Computed values

Ru2PtNiAl4 (space group Pm) was studied in GGA-PBE, where its density of states within about 0.2 eV of the Fermi energy equals 0.565 states/eV per atom. Within GGA-PBE, AlAuFeMn (space group F-43m) is found to have an average Fermi velocity of 4.741 10⁵ m/s and a maximum spin magnetic moment on a single atom of 3.035 μB. B2Al2N3P (space group Pm) was studied in GGA-PBEsol, where its E<sub>form</sub> equals -0.88 eV per atom. Within SevenNet-l3i5 (machine-learned potential), cubic perovskite BiGaO<sub>3</sub> is found to have a volume of 11.8 Å3/atom.